formula; symmetry; system; theory; remark; result; expt.
InLaSe2; #166; -; GGA-PBEsol; -; formation energy from the elements -1.30 eV per atom; -
CuGeHf; #194; -; r²SCAN; -; min. optical phonon freq. at Γ (imag. as negative) 71.04 cm⁻¹; -
V2In; I4/mmm; -1% biaxial strain in the (001) plane; HSE; -; theoretical band-gap energy 0.00 eV; -
Mo10AlSn; C2/m; -; GGA-PBEsol; -; formation energy from the elements 0.07 eV per atom; -
TiNbWAl; I4/mmm; -; optB88-vdW; doubtful: it includes the strain energy of another functional's geometry; excess enthalpy over a mechanical mixture of P4/mmm Ti2WAl and P4/mmm Nb2WAl -23.92 meV atom⁻¹; -
Cd2S3Te3Zn4; #156; -; SG4; -; min. optical phonon freq. at Γ (imag. as negative) 17.16 cm⁻¹; -
Bi2PbZn; #122; -; HISS; -; "elastic modulus C33 57.49 GPa; elastic modulus C44 24.73 GPa; Poisson's ratio (Voigt–Reuss–Hill average) 0.298; aggregate compressional wave velocity V_P 2.815 km s⁻¹; shear sound speed (polycrystalline) 1.510 km s⁻¹; Debye temperature from elastic constants 152.9 K"; -
Cd2HgS4Zn; #156; -; MACE-MPA-0 (machine-learned potential); without LO-TO splitting; maximum zone-center phonon frequency (no LO-TO splitting) 295 cm⁻¹; -
rutile molybdenum dioxide; -; applied [110]–[001] shear of +2.4%; PBEsol+DMFT; -; "maximum dynamically screened moment of a d shell in the paramagnetic state 1.753 Bohr magnetons; highest instantaneous on-site magnetic moment of the d electrons 2.209 Bohr magnetons"; -
AlRu2Sc2; #71; -; r²SCAN; -; min. optical phonon freq. at Γ (imag. as negative) 115.2 cm⁻¹; -
CaCu2Mg2; #139; -; HSE; -; "density of states within about 0.2 eV of the Fermi energy 0.407 states/eV per atom; Hill-averaged shear modulus G_H 15.28 GPa; Hill-averaged Young's modulus 41.17 GPa; elastic modulus C11 52.04 GPa; elastic modulus C12 41.38 GPa; elastic modulus C13 37.60 GPa"; -
AuCaPSr; #216; -; r²SCAN; -; "crystal density 5.984 g/cm^3; mean NN distance 3.176 Å; lattice constant a 7.336 Å; avg. NN distance at the P site (8 neighbors) 3.176 Å"; -
dimanganese arsenide; #129; using the Mn2Sb cell parameters; PBEsol+SOC; -; "density of states within about 0.2 eV of the Fermi energy 0.828 states/eV per atom; max. atomic spin moment m_s 3.438 Bohr magnetons; maximum absolute local orbital moment 0.028 Bohr magnetons"; unstrained Mn2As (tetragonal, P4/nmm): ordered moment = 3.7 μB (powder, for Mn, Mn(I) site, neutron diffraction)
Ge2S2SnTe; #156; -; HSEsol; -; theoretical minimum vertical band gap 0.773 eV; -
HfFeNiSi2; I-4m2; -1.6% uniaxial strain along [001]; HSE; -; theoretical band-gap energy 0.00 eV; -
AlGaK2O4; #82; -; HSE; -; formation energy from the elements -2.27 eV per atom; -
Ag2AsBiO6; #5; -; LDA; doubtful: it includes the strain energy of another functional's geometry; formation energy from the elements -0.98 eV per atom; -
MgNbZn2; #225; -; GGA-PBEsol; -; B_0 107 GPa; -
BiCa3Pb6Sb2; #12; -; r²SCAN; -; "density of states within about 0.4 eV of the Fermi energy 0.485 states/eV per atom; Hill-averaged shear modulus G_H 13.19 GPa; Hill-averaged Young's modulus 35.87 GPa; Poisson's ratio (Voigt–Reuss–Hill average) 0.360; aggregate compressional wave velocity V_P 2.674 km s⁻¹; shear sound speed (polycrystalline) 1.249 km s⁻¹"; -
BeTe3Zn2; #9; -; HSE; -; theoretical band-gap energy 2.83 eV; -
Ni2Si2Zr; #139; -; PBEsol+DMFT; -; "maximum dynamically screened moment of a d shell in the paramagnetic state 0.059 Bohr magnetons; highest instantaneous on-site magnetic moment of the d electrons 0.966 Bohr magnetons; quasiparticle mass enhancement 1.143"; -
N4WZn3; #121; -; LDA; -; min. optical phonon freq. at Γ (imag. as negative) 144.3 cm⁻¹; -
BRu6Ti2; #225; -; HSE; -; atomic volume 13.2 Å³/atom; -
CsN4RbV2; #216; +2% axial strain in the [110] direction; LDA; -; atomic volume 17.4 Å³/atom; -